Calculated properties

An O atom (neighbours Zn at 2.07 Å (which has 4 O), Zn at 2.07 Å (4 O), In at 2.10 Å (5 O), In at 2.11 Å (6 O)) in amorphous In-Zn oxide (In:Zn = 2:1) (defect-free, quenched sample 2, 1 eV broadening, energy scale calibrated to ZnO's measured peak) was studied in LAK with a full core hole on r²SCAN geometries (remark: not checked against measurements; a learned potential made the glass), where its O K-edge absorption intensity at the top of peak 1 of 5 (as a cross section) equals 0.74 Mb, its O K-edge XAS peak cross-section (peak 2 of 5) equals 0.67 Mb, its peak absorption cross section σ_peak at the oxygen K edge (3rd peak out of 5) equals 0.69 Mb, its peak absorption cross section σ_peak at the oxygen K edge (4th peak out of 5) equals 0.70 Mb and its peak absorption cross section σ_peak at the oxygen K edge (5th peak out of 5) equals 0.47 Mb.